First-principles data

| Formula | Case | Functional | Wiberg bond index of the In–N bond to the leaving group | IAO-derived charge of the indium center [e] | net atomic charge of the leaving N from IAO population analysis [e] |
|---|---|---|---|---|---|
| second transition state (TS2) on the pathway in which HF2⁻ attacks InF2(H2O)-NHIn(OH)2(H2O) (a cluster representing InN) in water and breaks its In–N bond | 3 further explicit waters, etchant at 1 mol/L, a path on which the metal first binds the new group; at this point: In-N breaks and H transfer | ωB97M-V/SMD//B3LYP-D4 | 0.11 | 1.63 | -1.03 |